zircon-type ErCrO4
functional: r2SCAN+U
remark: 4f levels left out
swelling on filling with Li: 3.2 %
mean voltage on filling with Li: 2.47 V
mean binding energy of Li in the voids: 2.47 eV per atom
Li atoms taken up per formula unit: 0.5
energy above rivals once filled with Li: 79 meV per atom

NdCrO4 (neodymium chromate(V)) (I41/amd)
functional: r2SCAN+U
remark: 4f levels left out
swelling on filling with Li: 4.8 %
mean voltage on filling with Li: 2.66 V
mean binding energy of Li in the voids: 2.66 eV per atom
Li atoms taken up per formula unit: 1
energy above rivals once filled with Li: 65 meV per atom

Sr2Mn(PO4)(P2O7) (P21/c)
functional: r2SCAN+U
swelling on filling with Li: 6.5 %
mean voltage on filling with Li: 3.07 V
mean binding energy of Li in the voids: 3.07 eV per atom
Li atoms taken up per formula unit: 1
energy above rivals once filled with Li: 28 meV per atom

CdMoF6 (R-3)
functional: r2SCAN+U
swelling on filling with Li: 4.1 %
mean voltage on filling with Li: 3.63 V
mean binding energy of Li in the voids: 3.63 eV per atom
Li atoms taken up per formula unit: 1
energy above rivals once filled with Li: 33 meV per atom